The 10 O atoms (those within 4 Å of the defect) at interstitial H (charge -1; as H on metal; nearest metals In at 1.8 Å, Zn at 2.0 Å, In at 2.2 Å, In at 2.7 Å and Zn at 2.8 Å) in amorphous form of InGaZnO4 was studied in r2SCAN (remark: not checked against measurements; a learned potential made the glass; usually not the lowest form at this charge; without the cell's charged background, about 0.2 eV higher per unit of positive charge), where its mean initial-state O 1s binding-energy shift (relative to the same atoms without the defect) equals -0.24 eV.